DFT results

formula & space group & system & theory & remark & result \\
\hline
GeSi$_{3}$ & P3m1, no. 156 & - & GFN1-xTB (tight binding) & - & mean atomic volume 22.6 Å³/atom \\
GaAlP2 & R3m & +2.4% shear strain between [0001] and [1-100] & PET-OMat-S (machine-learned potential) & without LO-TO splitting & top zone-centre optical mode 441 1/cm \\
chalcopyrite MgSiN2 & I-42d & +1.5% biaxial strain in the (001) plane & GGA-PBE & - & elastic strain energy 2.429 meV per atom; avg. in-plane stress (+ = tension) 2.420 GPa \\
rock-salt yttrium arsenide & Fm-3m, no. 225 & - & RPBE & without LO-TO splitting & top zone-centre optical mode 170 1/cm \\
Bi$_{5}$AsSe$_{4}$Te$_{5}$ & P3m1, no. 156 & - & SevenNet-0+D3(BJ) (machine-learned potential) & - & mean atomic volume 30.1 Å³/atom \\
Pt$_{3}$Cd$_{3}$In$_{2}$ & Pmm2, no. 25 & - & GGA-PBEsol & - & E$_{form}$ -0.19 eV atom⁻¹ \\
MgHgH$_{3}$F & Amm2, no. 38 & under 2 GPa pressure & PW91 & - & theoretical lowest direct bandgap 1.048 eV \\
Zn$_{5}$S$_{4}$Te & R3m, no. 160 & - & GGA-PBEsol & - & calculated density 4.653 g cm⁻³; mean nearest-neighbor separation 2.341 Å; lattice parameter a 3.886 Å; unit-cell edge length c 47.70 Å; mean bond length between the Zn site and its 4 nearest neighbours 2.386 Å \\
MgO & Pm-3n & - & GGA-PBE & - & relative energy (rocksalt phase = 0) 135.2 meV per atom \\
TaHfN$_{2}$ & Imm2, no. 44 & - & PET-OMAD-S (machine-learned potential) & - & mean atomic volume 11.1 Å³/atom \\
Li2CdSrH6 & P4/mmm & - & GGA-PBEsol & - & electronic DOS in a window of about ±0.2 eV centered on the Fermi energy 0.095 states/eV per atom \\
HgSbS$_{2}$ & R-3m, no. 166 & - & SevenNet-0 (machine-learned potential) & - & E$_{form}$ -0.05 eV atom⁻¹ \\